Calculated properties

formula & functional & remark & result \\
\hline
surface reaction cyclo[CH$_{2}$CH$_{2}$CH$_{2}$CH$_{2}$CH$_{2}$CH$_{2}$CH$_{2}$CH$_{2}$](ads) → cyclo[CH$_{2}$CH$_{2}$CH$_{2}$CH$_{2}$CH$_{2}$CH$_{2}$CH$_{2}$CH](ads) + H(ads) on Ir(211) & RPBE//rev-vdW-DF2 & the reactant is unbound in this method, so this means little & activation barrier from the adsorbed reactant 0.39 eV \\
CCCCC* dissociation into CCCC* and C* on Rh(211) & RPBE//rev-vdW-DF2 & - & activation barrier from the adsorbed reactant 1.06 eV \\
C$_{6}$H$_{6}$(ad) → cyclo-CCHCHCHCHCH(ad) + H(ad) on molybdenum (111) & rev-vdW-DF2 & this method missed its lab check & activation barrier from the adsorbed reactant 1.04 eV; energy of the transition state relative to the gas-phase reactant -0.92 eV \\
decomposition of surface-bound CH$_{3}$NHC to surface-bound CH$_{3}$NC and hydrogen adatom on Ru(0001) & rev-vdW-DF2 & this method missed its lab check & activation barrier from the adsorbed reactant 1.15 eV \\